Calculated properties

crystal, case, functional, remark, Bader charge of the reacting O atom at the transition state [e], Bader charge of the reacting H atom at the transition state [e], Bader charge of the reacting Mo atom at the transition state [e], Bader charge of the reacting Cl atom at the transition state [e]
"methylated a-SiO2 representing SiOCH, with surface densities of 2.8 nm⁻² for Si-CH3 and 1.4 nm⁻² for OH", "reaction O-H* + MoO2Cl2 → O-MoO2Cl* + HCl at a full inhibitor layer of trimethoxy(propyl)silane (bound by Si(nPr)(OMe)3 + H* → SiC5H13O2* + CH4O; 0.7 per nm²), 1.45 nm² cell", r2SCAN+rVV10, one patch of a glass that a learned potential made; the slab may have a lower form, -1.43, 0.50, 2.55, -0.52